First-principles data

## Cd2Zn3Se3Te2 (#160), -0.5% biaxial strain parallel to (11-20)
HSE06 results
calculated bandgap energy: 0.9 eV

## tungstic oxide (WO3) (#14), +2.4% [001]/[010] shear strain
WC results
calculated bandgap energy: 1.4 eV
expt.: unstrained WO3 (phase not stated): band gap = 2.7 eV (indirect, approximate)

## M'-LuTaO4 (P2/c), on the lattice of InTaO4
LDA results
calculated bandgap energy: 4.2 eV

## Pt2CuGa (Pmmm)
HSE06 results
calculated bandgap energy: 0.0 eV